First-principles data

We ran HSE on BeSe (space group P6₃/mmc) and found that its enthalpy of formation is -0.39 eV atom⁻¹.
We ran r2SCAN+D4 on TiNBr (space group R-3m) and found that its enthalpy of formation is -1.60 eV atom⁻¹.
When ZnLiSb (space group P4/nmm) is calculated with r²SCAN, the enthalpy of formation is -0.39 eV atom⁻¹.
When wurtz-stannite MgCu₂SiS₄ is calculated with r²SCAN, the enthalpy of formation is -0.85 eV atom⁻¹.
When YOI (space group C2/m) is calculated with r2SCAN+D4, the enthalpy of formation is -3.02 eV atom⁻¹.
When trirutile-type Li₂GeF₆ is calculated with r2SCAN+rVV10, the enthalpy of formation is -3.01 eV atom⁻¹.
When calcite-type ScBO₃ (space group R-3c) is calculated with r²SCAN, the enthalpy of formation is -3.27 eV atom⁻¹.
When NaSbS2 (space group R-3m) is calculated with r2SCAN+rVV10, the enthalpy of formation is -0.76 eV atom⁻¹.